Task: estimate the LAK on r2SCAN geometries result for an O atom (bonded to 3 Ga; 2.71 Å from the defect) at an O vacancy holding one H (charge +1; as H on metal; the missing O was bonded to 2 In and 2 Ga; nearest metals Ga at 1.9 Å, In at 2.1 Å, In at 2.3 Å, Ga at 2.5 Å and Ga at 3.7 Å) in amorphous In-Ga oxide (In:Ga = 1:2) (remark: such values missed their lab check; a learned potential made the glass; the structure isn't a minimum in HSE06).
Answer: C_Q(¹⁷O) 4.64 MHz

Task: estimate the r2SCAN+rVV10 result for antipolar o-Hf0.5Zr0.5O2 (Pbca) with 3.12% of cation sites occupied by Sr and 3.12% by W (σ = 0, single SQS configuration, Hf15Zr15SrWO64).
Answer: cell volume per cation 33.47 Å3

Task: estimate the PBEsol ΔSCF on r2SCAN+rVV10 geometries result for a surface Ta atom (bonded to 5 N, and to N of the adsorbate; 0.3 Å below the adsorbate-free surface's top heavy atom; Ta-N 2.21 to 2.48 Å, Ta-adsorbate N 1.99 Å; one of 2 alike) beside reacted W(NtBu)2(NMe2)2 (split into C10H24N3W (on N and Ta) and C2H6N (on Ta)) on clean, distorted cubic TaN(100) surface (surface coverage 0.65 nm⁻²) (remark: its lab check passed, but had no case like this; the thin slab distorts; the surface is metastable, as it has a lower form; the slab is probably too thin, so it may be 0.4 eV off; other products may be lower).
Answer: Ta 4f7/2 relative binding energy (substrate line set to zero) 0.00 eV

Task: estimate the DD-PBE0 on HSE06 geometries result for the Ga_i-Mg_Ga complex in β-Ga2O3 (charge +1, spin 1/2, on the Ga site with 6 O at a mean 2.00 Å, about C1 symmetry, nucleus: Ga with 4 O at 1.82 to 2.02 Å and 1 Ga at 2.48 Å, part of the defect, 2.48 Å from the atom with the most spin) (remark: this charge is never the stable one).
Answer: ⁶⁹Ga quadrupole coupling constant -28.4 MHz and atomic spin population (Voronoi partitioning) 0.168 electrons